First-principles data

HISS predicts that interstitial H in amorphous In-Ga oxide (In:Ga = 3:1) (180-atom sample no. 4, Fermi level at the conduction band minimum, against ½H2) (remark: a learned potential made the glass; the activation energy is too high, to judge by measurements; corrected for the glass's own relaxation) has a lowest formation energy plus long-range migration barrier (charge +1) of 0.19 eV. ωB97M-V//ωB97X-D3(BJ) gives gaseous Cr(CO)4(N2) (name: tetracarbonyl(dinitrogen)chromium) (remark: far from the other functionals) a vertical ionization energy of 7.68 eV.